Computed values

| crystal | system | method | min. Si-Co interatomic distance, d_min [Å] | d_min(Si-Si) [Å] | Si solute Bader net charge [e] | Δδ_n (normal expansion, relative to clean GB) [Å] |
|---|---|---|---|---|---|---|
| Si substituting for Co at the Σ3 (112)[1-10] symmetric tilt grain boundary in fluorite CoSi2 | boundary loaded with 0.96 solute atoms per nm² | r²SCAN | 2.26 | 2.42 | -0.37 | 0.06 |